Bi atom occupying an W site in amorphous W2C, mean over sites by PBEsol on r²SCAN geometries (remark: not checked against measurements; a learned potential made the glass; some hops don't start from their lowest state; only 2 sites gave a value; sites were chosen for an easy hop of the host's atom) -> barrier to hop into a neighbouring W vacancy 0.19 eV
Ge atom occupying an W site in amorphous Ru46W28N26, mean over sites by RPBE on r²SCAN geometries (remark: not checked against measurements; a learned potential made the glass; some hops end in hardly any well; only 2 sites gave a value; sites were chosen for an easy hop of the host's atom) -> barrier to hop into a neighbouring W vacancy 0.68 eV
Ga atom occupying an W site in amorphous Ru46W28N26, mean over sites by RPBE on r²SCAN geometries (remark: not checked against measurements; a learned potential made the glass; some hops end in hardly any well; only 2 sites gave a value; sites were chosen for an easy hop of the host's atom) -> barrier to hop into a neighbouring W vacancy 0.48 eV
Zr atom occupying an W site in amorphous W50Si20N30, mean over sites by PBEsol on r²SCAN geometries (remark: not checked against measurements; a learned potential made the glass; some hops end in hardly any well; sites were chosen for an easy hop of the host's atom) -> barrier to hop into a neighbouring W vacancy 0.73 eV
V atom occupying an W site in amorphous Ta40W35Si25, mean over sites by RPBE on r²SCAN geometries (remark: not checked against measurements; a learned potential made the glass; the electronic state varies in some hops; only 2 sites gave a value; sites were chosen for an easy hop of the host's atom) -> barrier to hop into a neighbouring W vacancy 1.21 eV, activation energy of the vacancy hop relative to W's own (barrier difference less binding) -0.26 eV